Computed values

Compound; Symmetry; Method; abs. cross section per particle volume (small sphere in water, 400–700 nm) [μm²/μm³]; abs. cross section per particle volume (small sphere in water, 700–1350 nm) [μm²/μm³]
Ca₃Pd₃In; Cmcm; r2SCAN; 34; 5.6
Ba2GeSi; Amm2; r2SCAN; 12; 4.9
Sc₂AuSi₃; Fmmm; r2SCAN; 13; 5.1
Sc₂NiAl₄Si₂; I4/mmm; r2SCAN; 11; 5.3
BaPd₄Au₈; I4/mmm; r2SCAN; 20; 6.3
VRh₂Ir; Cmcm; r2SCAN; 5.2; 2.1
AgIn₅Ga₂; Cmcm; r2SCAN; 4.9; 1.2
Sr6Au2Ga; Fmmm; r2SCAN+rVV10; 51; 8.1
Ca3Au3Sn2; Cmcm; r2SCAN; 24; 6.8
Y₆NS₅; C2/m; r2SCAN; 50; 5.4
Zr3Ir7Si4; C2/m; r2SCAN; 10; 4.1
PrAuGe; P6₃mc; r2SCAN; 18; 3.1
Y₃NS₂; P-3m1; r2SCAN; 43; 6.5
Ni4ZnIn; C2/m; r2SCAN; 23; 5.8
Pd2PtAgB; P4/mmm; r2SCAN; 20; 3.3
Ca3MgRh8; R3m; r2SCAN; 16; 2.6
Mg₃Pt₂; Immm; r2SCAN; 19; 7.7
Li₃PrBi₂; P-3m1; r2SCAN; 11; 2.8
CaMg₈Al₄; I4/mmm; r2SCAN; 8.2; 2.1
Mg₆ZnBi; Amm2; r2SCAN; 7.1; 2.0
Hf₅Ni₂Ir; I4/mcm; r2SCAN; 14; 4.4
Ti₂PtGe₂; C2/m; r2SCAN; 14; 4.5
Nb₆RhZn; I4/mmm; r2SCAN; 11; 3.7
Ag₂SbAsTe₄; P2/m; r2SCAN+rVV10; 5.7; 1.5
PdCuAu; Cmcm; r2SCAN; 20; 5.3
Zr₄NiZn; I422; r2SCAN; 16; 4.0
Zr3Cu2Zn; Cmmm; r2SCAN; 17; 5.9
Zr10RhSb5; I422; r2SCAN; 17; 5.3
WCr3; Fm-3m; r2SCAN; 6.3; 1.9
Hf2V3Si4; P21/c; r2SCAN; 14; 5.3
CaMgZn4; F-43m; r2SCAN; 8.8; 3.5
La3MgCo; Pm-3m; r2SCAN; 21; 6.4